First-principles data

trigonal Ba3OS2 (P-3m1, #164), neutral Ba vacancy (V_Ba) (next to 6 S), 24-atom supercell, elemental reference states
functional: MACE-MPA-0 (machine-learned potential)
formation energy: 5.47 eV